{"formula": "Se1 Y1", "sg": "P63/mmc, No. 194", "xc": "r2SCAN", "partial DOS of Y 4d states at EF per eV and Y atom": 0.51, "partial DOS of Se 4p states at EF per eV and Se atom": 0.034}
{"formula": "Ca3 Ru1", "sg": "Pnma, No. 62", "xc": "r2SCAN", "partial DOS of Ca 3d states at EF per eV and Ca atom": 0.32, "partial DOS of Ru 4d states at EF per eV and Ru atom": 0.64}